DFT results

Within r²SCAN, orthorhombic BiCsNa₂ (Pmmn) (pressure: 1.5 GPa) (remark: doubtful: the result may have an error that comes from the set-up or the analysis; without LO-TO splitting) is found to have a top optical phonon of 165 cm⁻¹.

Within HSE, ZrMoSi2 (Pmm2) is found to have a computed band gap of 0.00 eV.